{"formula": "monoclinic zirconium(IV) oxide", "case": "complex formed by a Nb dopant on a Zr site and a Cl dopant on an O site, charge -1, spin 1/2, on the O site with 3 Zr at a mean 2.09 Å, about C1 symmetry, nucleus: Zr with 6 O at 2.03 to 2.26 Å and 1 Cl at 2.61 Å, 3.62 Å from the atom with the most spin", "xc": "PBEsol on HSE06 geometries", "remark": "hardly checked against measurements for such a metal; the isotropic part is numerically unsure by about 3 MHz; the isotropic part lacks core polarization", "isotropic ⁹¹Zr HFCC [MHz]": -14.5}